{"formula": "wurtzite aluminum nitride", "case": "beryllium-for-aluminum substitution, charge 0, spin 1/2, about C3v symmetry, nucleus: Al with 4 N at 1.89 to 1.90 Å, 2.83 Å from the atom with the most spin", "xc": "PBEsol on HSE06 geometries", "remark": "the isotropic part lacks core polarization", "isotropic ²⁷Al hyperfine coupling a [MHz]": 7.53, "axial ²⁷Al hyperfine coupling b (A∥ = a + 2b) [MHz]": 0.47}